Calculated properties

formula & symmetry & case & functional & remark & result \\
\hline
Ge2 Mn6 P1 & P-62m, No. 189 & (10-10) facet, 21.9 Å thin film & HSEsol & - & net magnetic moment μ 2.23 μ_B/atom \\
Ba5 O14 V5 & P-3m1, No. 164 & N substitutional on O (2-fold site), 1 in every 14 substituted & DFT-LDA & - & density of states within about 0.4 eV of the Fermi energy 0.369 states/eV per atom; electron spin polarization in an energy window around E$_{F}$ 40.63 %; net magnetic moment of the simulation cell (spin only) 4.04 μ_B; maximum atom-resolved spin moment 1.532 μ_B \\
niobium diarsenide & C2/m, No. 12 & (100) facet, 8.1 Å thin film & DFT (PBEsol) & - & work function φ 4.60 eV \\
Ga1 Pd1 Rh1 Zn1 & F-43m, No. 216 & - & DFT (PBEsol) & - & bulk modulus 191 GPa \\
ZrNi2Si2 & I4/mmm & (100) surface, 9.3 Å film & r2SCAN+rVV10 & - & work function φ 4.67 eV \\
As1 Co3 O8 & R-3m, No. 166 & neutral As-site vacancy, supercell size: 48 atoms & N12 & - & density of states within about 0.4 eV of the Fermi energy 0.635 states/eV per atom; electron spin polarization in an energy window around E$_{F}$ -53.01 %; net magnetic moment of the simulation cell (spin only) 13 μ_B; maximum atom-resolved spin moment 0.619 μ_B \\
Cu1 Hf1 Sc1 & P4/nmm, No. 129 & (100) facet, 6.3 Å thin film & N12 & - & work function φ 3.19 eV \\
Ir1 La1 O6 Rh1 & P312, No. 149 & - & r2SCAN meta-GGA & not the ground state & density of states within about 0.4 eV of the Fermi energy 0.397 states/eV per atom; electron spin polarization in an energy window around E$_{F}$ -38.46 %; maximum atom-resolved spin moment 1.203 μ_B; mixing enthalpy with respect to P-31m LaIr$_{2}$O$_{6}$ and P-31m LaRh$_{2}$O$_{6}$ -23.69 meV atom⁻¹ \\